Calculated properties

| compound | system | theory | remark | result |
|---|---|---|---|---|
| Si(001)-(2×1) slab with the remaining surface sites passivated by hydrogen | band of the twist of GeH2 bonded to two Si (mixed with the wag of GeH2 bonded to two Si; one mode per cell) at the reacting site before the step Cl* + H* → HCl(g) (with both atoms from the first of two neighbouring top atoms that aren't dimerised (SiH-Cl and GeH-H); each site atom also has an outer H), cell area 2.4 nm² | r2SCAN+rVV10 | - | harmonic wavenumber 574 cm-1; harmonic wavenumber with deuterium substituted for hydrogen 407 cm-1 |
| baddeleyite (zirconium oxide) | Hᵢ-Ta_Zr pair, charge 0, C1 symmetry, local vibrational mode: the 2nd highest of 3 | HSE06 at r2SCAN's lattice | - | harmonic wavenumber 1263 cm-1 |
| β-phase Si₃N₄ (0001) surface with areal densities of 6.0 NH₂/nm² and 6.0 NH/nm² | band of the antisymmetric N-H stretch of weakly hydrogen-bonded NH2 bonded to Si (2 modes per cell) at the reacting site after the step N-MoF5* + N2H4 → N-MoF4(NHNH2)* + HF (earlier: MoF6 binds at N-H and loses F as HF; one surface proton had also moved), cell area 1.5 nm² | DFT (PBEsol) | such values missed their lab check in r2SCAN+rVV10; the product may have lower forms | intensity-weighted average harmonic wavenumber 3512 cm-1 |
| (101̄0) face of AlN whose topmost Al atoms each carry one NH₂ and whose topmost N atoms each carry one H | band of the C-C stretch of CH3 bonded to C (mixed with the rock of CH3 bonded to C; one mode per cell) at the reacting site after the step N-H* + Hf(NEtMe)4 → N-Hf(NEtMe)3* + HNEtMe, cell area 0.9 nm² | rev-vdW-DF2 | the product may have lower forms | harmonic wavenumber 1027 cm-1 |
| hydroxylated m-HfO₂(1̄11) surface (OH coverage: 2.3 nm⁻² terminal, 2.3 nm⁻² bridging) | band of the skeletal bend at CH bonded to two C (mixed with the skeletal bend at C bonded to two C and N; the 2nd highest in wavenumber of 3 such; 2 modes per cell) at the reacting site after the step OH* + aniline → NHPh* + H2O, cell area 1.3 nm² | r2SCAN+rVV10 | such values missed their lab check in r2SCAN+rVV10; the product may have lower forms | intensity-weighted average harmonic wavenumber 608 cm-1; harmonic wavenumber with deuterium substituted for hydrogen 573 cm-1 |
| bare α-quartz SiO2(0001), closed by siloxane bridges | band of the umbrella of CH3 bonded to C (mixed with the wag of CH2 bonded to C and N; 4 modes per cell) at the reacting site after the step Hf(NEtMe)4 → Hf(NEtMe)3* + NEtMe*, cell area 1.4 nm² | r2SCAN+rVV10 | such values missed their lab check in r2SCAN+rVV10; the product may have lower forms | intensity-weighted average harmonic wavenumber 1385 cm-1 |
| hydroxylated α-Al₂O₃(0001) surface with 15.3 bridging OH groups per nm² | band of the antisymmetric Mo-O stretch of O bonded to two Al and Mo (mixed with the bend of OH bonded to two Al; skeletal bend at Al bonded to six O; one mode per cell) at the reacting site after the step O-H* + O-MoF5* → (O)2MoF4* + HF (earlier: MoF6 binds at O-H and loses F as HF), cell area 1.4 nm² | DFT (PBEsol) | such values missed their lab check in r2SCAN+rVV10; the product may have lower forms; less sure, as it couples to atoms that were held | harmonic wavenumber 722 cm-1 |
| otherwise H-covered 4H-SiC(000-1) with bilayer steps | band of the umbrella of SiH3 bonded to Si (one mode per cell) at the reacting site after the step SiH4(g) → SiH3* + H* (at an atom of a step's edge and the lower terrace's nearest (bare Si and bare C); with very narrow terraces), cell area 2.6 nm² | rev-vdW-DF2 | the product may have lower forms | harmonic wavenumber 862 cm-1 |